First-principles data

crystal; case; method; remark; ΔE_B(O 1s) with respect to the pristine-film O average [eV]
amorphous indium zinc oxide with an atomic In:Zn ratio of 1:3; O atom (neighbours Zn at 1.91 Å (which has 5 O), Zn at 1.99 Å (4 O), Zn at 2.05 Å (4 O), In at 2.11 Å (5 O)), quenched, defect-free, sample ID 4; HSE06 ΔSCF on r2SCAN geometries; "not checked against measurements; a learned potential made the glass"; -0.12